[r2SCAN meta-GGA] aluminum impurity at the CSL Σ3 (112)[1-10] symmetric tilt boundary in face-centred cubic rhodium, substituting for Rh 3.6 Å from the boundary plane, one solute atom per 0.71 nm² (remark: this method missed its lab check): solute segregation energy, referenced to a substitutional site in bulk Rh (negative values favour segregation) = -0.02 eV